Computed values

Compound; Symmetry; System; Method; Remark; Result; measured
interstitially incorporated Cu in amorphous Zr2Al2O7; -; E_F = (E_VBM + E_CBM)/2; DD-PBE0 on r²SCAN geometries; "not checked against measurements; a learned potential made the glass"; preferred charge state 1 e; -
gas-phase reaction SiMe3(NMe2) + H2O → SiMe2(NMe2)(OH) + CH4; -; -; PBE0-D3(BJ); "not checked against measurements; the barrier from the reactants' complex may be much higher"; "ΔH^‡ at 298 K for one step, referenced to isolated reactants 173.8 kJ/mol; single-step activation entropy from isolated reactants at T = 298 K, p = 1 bar -172 J/(mol K)"; -
amorphous InGaZnO4 (a-InGaZnO4); -; "In atom (with a share of the trapped electrons; neighbours O at 2.10, 2.14 and 2.15 Å; nearest metal In at 2.87 Å; 3.4 Å from the defect) at interstitial H (charge -1; as a hydroxyl; nearest metals Ga at 2.4 Å, Ga at 2.4 Å, Zn at 2.6 Å, Zn at 3.1 Å and Zn at 3.1 Å)"; LAK ΔSCF on r²SCAN geometries; "not checked against measurements; a learned potential made the glass; metals trap two of the electrons, and in HSE06 such forms are almost never as stable as charge +1; includes a lasting rearrangement of the glass; without the cell's charged background, about 0.2 eV higher per unit of positive charge"; In 3d binding energy relative to the average for indium in the defect-free film -0.44 eV; -
surface-bound N2 on silicon-terminated NiSi2(111); -; -; rev-vdW-DF2; -; intra-adsorbate N–N bond length 1.10 Å; -
Cu at the Σ3 (112)[1-10] symmetric tilt grain boundary (coherent twin) in bcc Mo; -; substituting for Mo, 1.37 solute atoms per nm²; r²SCAN + Landauer transport; "this method missed its lab check on pure metals' clean boundaries; may not be converged"; "Δγ_GB (specific resistance change from the clean GB) 0.057 fΩ m²; area-normalized resistance 0.717 fΩ m²; 1 − T̄ (T̄ = mean electron transmission probability) 46.3 %; specific Landauer conductance (per unit area) 0.6447 ×10¹⁵ S/m²"; -
Si(110) surface with all other surface sites capped by H; -; reaction PCl3(g) → PCl2* + Cl* (dissociative adsorption) at two bonded surface atoms (bare Si and bare Si), surface cell area 1.25 nm²; r²SCAN+rVV10; "this method missed its lab check on barriers; no saddle was found; the barrier from the intact adsorbed state is unknown"; energy barrier measured from the start of the path 0.00 eV; -
gaseous Rh(allyl)(CO)3; -; name: (allyl)tricarbonylrhodium; binary-encounter-Bethe (BEB) theory on Hartree-Fock orbitals with an ωB97M-V threshold; "not checked against measurements; Hartree-Fock's electronic state may differ from DFT's"; "electron collisional ionisation rate coefficient in a Maxwellian plasma with kT_e = 2 eV 6e-16 m³/s; electron collisional ionisation rate coefficient in a Maxwellian plasma with kT_e = 3 eV 4e-15 m³/s; electron collisional ionisation rate coefficient in a Maxwellian plasma with kT_e = 5 eV 2.3e-14 m³/s; electron collisional ionisation rate coefficient in a Maxwellian plasma with kT_e = 10 eV 1.2e-13 m³/s"; -
a 6-atom Ni cluster on Ti(0001); -; lowest heaped or upright form; PBEsol; "the program warned about an electronic state; the slab's magnetism may be an artefact"; "minimum intra-cluster Ni-Ni bond length 2.43 Å; nearest-neighbour distance to surface Ti 2.21 Å; cluster-projected net spin moment, Hirshfeld scheme 0.0 μ_B; cluster adhesion energy referenced to the unrelaxed gas-phase cluster in its supported shape (positive means bound) 18.60 eV"; -
Ni(PF3)3 dissociation into Ni(PF3)2 and PF3 on the Ni-terminated (100) surface of δ-Ni2Si (lattice axes b < a < c); -; -; rev-vdW-DF2; a reactant or product has no intact minimum; "d(Ni–P) at the transition state for the bond being cleaved 2.64 Å; absolute value of the transition-state imaginary frequency, frozen slab 59 cm⁻¹; net Bader charge of the adsorbate at the transition state -0.28 e"; -
one W atom on free-standing monolayer 1H-WSe2 with O in place of one Se of the upper face; -; -; HSE06+rVV10 on r²SCAN+rVV10 geometries; "not checked against measurements; the top is a crossing of two electronic states; a trap on the path costs more to leave; from below, a trap on the path costs more to leave; assumes that the spin changes freely"; "through-sheet diffusion barrier from above, starting at the landing site 1.42 eV; through-sheet diffusion barrier from below, starting at the landing site 0.16 eV"; -
alpha-quartz SiO2; P3221; defect pair of an As dopant on a Si site and a P dopant on a Si site (As_Si–P_Si), charge +1, spin 1/2, about C1 symmetry, nucleus: O with 1 P at 1.52 Å and 1 As at 2.01 Å, 2.01 Å from the atom with the most spin; DD-PBE0 on HSE06 geometries; this charge is never the stable one; "isotropic hyperfine parameter a for ¹⁷O -178 MHz; anisotropic part b of the ¹⁷O hyperfine interaction (A∥ = a_iso + 2b) -38.0 MHz; quadrupolar coupling constant χ of oxygen-17 -6.25 MHz; Voronoi atomic spin population ρ 0.224 electrons"; -
reaction 8/3 WSi2(s) + W(CO)6(g) → 3 SiO2(s) + 7/3 SiC(s) + 11/3 WC(s); -; -; optB88-vdW//rev-vdW-DF2; this method missed its lab check, putting depositions too far uphill; "electronic energy change of the reaction, ΔE -18.50 eV; Gibbs free energy change at 200 °C for gaseous reactants and products each at 1 bar -16.43 eV; Gibbs free energy change at 300 °C for gaseous reactants and products each at 1 bar -16.00 eV; Gibbs free energy change at 400 °C for gaseous reactants and products each at 1 bar -15.56 eV"; -
reaction Ti(CH3)2Cp2(g) + 2 SiH2I2(g) → TiSi2(s) + 12/5 CpH(g) + 4/5 H2(g) + 4 HI(g); -; -; rev-vdW-DF2; this method missed its lab check, putting depositions too far uphill; "electronic energy change of the reaction, ΔE 3.54 eV; Gibbs free energy change at 200 °C for gaseous reactants and products each at 1 bar 0.57 eV; Gibbs free energy change at 300 °C for gaseous reactants and products each at 1 bar 0.04 eV; Gibbs free energy change at 400 °C for gaseous reactants and products each at 1 bar -0.49 eV"; -
vanadium on W's site in free-standing monolayer WSSe (Janus 2H); -; -; HSE06; such sites, shapes and spins missed their lab check; "total magnetic moment (spin only) in charge state +1 2 μ_B; d_min(V–S) in charge state +1 2.36 Å; Bader charge of the V atom in charge state +1 1.38 e; total magnetic moment (spin only) in charge state 0 1 μ_B; d_min(V–S) in charge state 0 2.34 Å; Bader charge of the V atom in charge state 0 1.38 e"; -
Cu; Fm-3m; Al-Si pair (Al on Cu's site and Si on Cu's site), 108-site supercell; RPBE on rescaled r²SCAN geometries; "the same calculation in r2SCAN missed its lab check on indium's pairs in Cu and Ag; may not be converged with the k-mesh"; binding energy E_b in the most energetically favorable arrangement identified (positive values indicate attraction) 0.006 eV; -
MoOI4* → MoI4* + O* on the Si-terminated (10-11) surface of hexagonal MoSi2; -; -; harmonic transition-state theory on optB88-vdW//rev-vdW-DF2; "the same calculation in rev-vdW-DF2 missed its lab check on barriers; the saddle has no imaginary mode on a rigid slab; further bonds break past the saddle"; "log10 k_fwd (s⁻¹) at 200 °C 9.7; log10 k_fwd (s⁻¹) at 300 °C 10.2; log10 k_fwd (s⁻¹) at 400 °C 10.6; reactive sticking coefficient at 300 °C (log10) 0.0"; -
β-SiC; -; Ir dopant on a Si site (Ir_Si), q = +1, without phonon-carrier scattering; PBEsol (partly with r²SCAN force constants) + T-matrix and Boltzmann transport; "the same calculation in r2SCAN missed its lab check on dopants that give free carriers; the defect's scattering is probably a little low; from a small supercell, whose images affect the defect strongly"; "κ_lat(300 K) at a defect concentration of 1×10¹⁷ cm⁻³ 478 W/mK; lattice thermal conductivity (LTC) with 1 × 10^18 defects/cm^3 at T = 300 K 450 W/mK; phonon thermal conductivity at 300 K and a defect density of 1 × 10¹⁹ cm⁻³ 351 W/mK; lattice contribution to the thermal conductivity at 300 K with 1 × 10²⁰ defects per cm³ 162 W/mK"; -
titanium-doped HfO2 in the polar Pca2_1 phase, Ti on 6.25% of cation sites; -; (001) thin film, in-plane biaxial strain -3%, one Hf30Ti2O64 quasirandom supercell, homogeneous ferroelectric switching along the polar/spacer layer-exchange path; LDA; not checked against measurements; "switching barrier E_b 83.9 meV per formula unit; energy difference between the reversed and initial states at fixed dopant positions 0.0 meV per formula unit; spontaneous polarisation along c, taken as half the switched charge 66.6 μC cm⁻²"; -
gaseous RuEt(CO)2; -; name: dicarbonyl(ethyl)ruthenium; ωB97M-V without VV10//ωB97X-D3(BJ); -; net dipole moment 2.86 D; -
gas-phase reaction AlMe2(OSiH3) → AlMe2 + OSiH3; -; -; ωB97M(2)//PBE0-D3(BJ); not checked against measurements; bond-breaking enthalpy at 298 K 576.8 kJ/mol; -
zircon-type HfSiO4; -; defect pair of a N dopant on an O site and interstitial H (N_O–H_i), charge -1, spin 1/2, about C1 symmetry, nucleus: Si with 4 O at 1.61 to 1.63 Å, 3.68 Å from the atom with the most spin; HSE06; this charge is never the stable one; "Voronoi atomic spin population ρ 0.009 electrons; site-projected net spin of p character (PAW sphere) 0.003 electrons; d-orbital spin population in the atom's PAW sphere 0.002 electrons"; -
one Hf atom on free-standing monolayer h-BN with a single B vacancy whose 3 rim atoms are replaced by O; -; -; HSE06+rVV10 on r²SCAN+rVV10 geometries; not checked against measurements; through-sheet diffusion barrier from where the atom lands 2.19 eV; -
formation of [In(C3H6NO2)(H2O)4]²⁺ and 2 H2O from [In(H2O)6]³⁺ and C3H6NO2⁻ in aqueous solution; -; ligand, in any protonation state: L-alaninate; r²SCAN-D4/SMD//B3LYP-D4 with no outer waters; "the same calculation in ωB97M-V/SMD missed its lab check; the method's mean absolute error on like measurements is 8.8 log units"; log10 of the association constant at 25 °C 19.2; -
sinoite (Si2N2O); -; defect pair of a C dopant on a N site and an O vacancy (C_N–V_O), in the q = -1 charge state; r2SCAN; -; "Bader charge on a single Si atom at 1.0 Å from the defect centre 2.38 e; Bader charge on a single N atom at 2.4 Å from the defect centre -2.30 e; Bader charge on a single N atom at 2.5 Å from the defect centre -2.30 e; Bader charge on a single Si atom at 2.5 Å from the defect centre 3.05 e; Si QTAIM charge (single atom, 2.6 Å from the defect centre, lower-valued of 2 site types there) 2.12 e; q_Bader(Si) for one atom 2.6 Å from the defect center (higher of 2 distinct values at this distance) 3.05 e"; -
reactant complex of the gas-phase ligand exchange Ti(N(CH3)2)4 + Al(CH3)3 → Ti(N(CH3)2)3(CH3) + Al(N(CH3)2)(CH3)2; -; spin-zero state; ωB97X-D3(BJ); -; "length of the Ti–N bond that is cleaved in the reaction 2.07 Å; Ti–N Mayer BO (bond cleaved in the reaction) 0.60; length of the Al–C bond that is cleaved in the reaction 1.99 Å; Al–C Mayer BO (bond cleaved in the reaction) 1.04; r(Ti–C) for the bond made in the reaction 3.68 Å; MBO(Ti–C) for the bond formed during the reaction 0.06"; -
4-layer stack of H-MoTe2 in AbA BcB CaC AbA stacking; -; site letters run upward, anions uppercase, external field D/ε0 measured along the upward normal, nuclei fixed, step = V_above − V_below in vacuum once the external field's own potential is taken out; HSE06 on r²SCAN+rVV10 geometries; not checked against measurements; "electrostatic potential jump at a displacement field of -2 V/nm -5159.5 mV; electrostatic potential jump at a displacement field of 0 V/nm -157.6 mV; electrostatic potential jump at a displacement field of 2 V/nm 4843.2 mV"; -
GaAs; -; Ni dopant on a Ga site (Ni_Ga), μ_tot(q = 0) = 3 μB, μ_tot(q = -1) = 2 μB; HSE06; -; "(0/−) level relative to the valence band maximum 0.11 eV; (0/−) level's depth below the conduction band minimum 1.24 eV"; GaAs (F-43m): defect level above the valence band = 0.35 eV (for Ni, deep acceptor), defect level above the valence band = 0.35 eV (for Ni, acceptor)
gas-phase dissociative electron attachment e⁻ + HfPh(OMe)3 → Hf(OMe)3⁻ + Ph; -; -; B2GP-PLYP-D3(BJ)//ωB97X-D3(BJ); not checked against measurements; thermochemical onset at 0 K 3.59 eV; -
sphalerite-structure GaN:Lu (16.7 at.% of cations); -; no applied stress, one SQS realization with cell contents Ga40Lu8N48; r²SCAN+rVV10; -; "mean q_B(Ga) 1.63 e; mean q_B(Lu) 1.93 e; mean q_B(N) -1.68 e"; -
wurtzite AlN; P63mc; Be on Al's site next to a vacancy of Al, net spin 2 μB at charge +2 and 1 μB at charge +1; DD-r²SCAN; "the same atoms are lower as another defect; such barriers missed their lab check, and real ones can be far lower"; "height of the crossing point above the initial-state minimum in the configuration coordinate diagram, hole capture at q = +1 0.11 eV; activation barrier for capture of a hole at charge +1, Marcus model 0.11 eV"; -
adsorbed H2O on the NH-terminated TiN(111) surface, with NH groups occupying all of the next N positions; -; coverage 1.08 × 10¹⁴ cm⁻², molecular state; r²SCAN+rVV10; an idealized termination; "closest H···N hydrogen-bonding contact, adsorbate O-H as donor 2.32 Å; largest adsorption-induced change in O-H bond length 0.011 Å"; -
reaction [Al(OH)3–OSi(OH)3]⁻(aq) + H3PO4(aq) (Al–O cleavage, Al silicate cluster model); -; 1 M etchant, 3 more waters treated explicitly, bond from the metal to the incoming group forms first; LC-ωPBE-D3(BJ)/SMD//B3LYP-D4; "this method missed its lab check; includes the metal's uptake of water; the metal may hold too few waters; forms with a further bridge, which can be much lower, were left out"; Gibbs energy ΔG of the post-reactive complex relative to the reactants at infinite separation (25 °C) -19.2 kJ/mol; -